DFT results

crystal; case; theory; remark; base-10 logarithm of the equilibrium fractional coverage of the intact adsorbate at 250 °C, without reactions
bare TiN(100); "trimethylgallium adsorbed on a full inhibitor layer of aniline (bound by aniline → C6H6N* + ½ H2; 4.5 per nm²), less one molecule per cell,, 1.78 nm² cell, gas at 10 Pa"; transition-state theory on rev-vdW-DF2//r2SCAN+rVV10; "not checked against measurements; with estimated vibrations"; -6.4
amorphous HfO2 with 6.7 OH per nm², carrying the product of Ru(tmm)(CO)3 → Ru(tmm)(CO)2* + CO; H2 adsorbed, A = 1.19 nm², P = 10 Pa; transition-state theory on optB88-vdW//r2SCAN+rVV10; "not checked against measurements; one patch of a glass that a learned potential made"; -7.2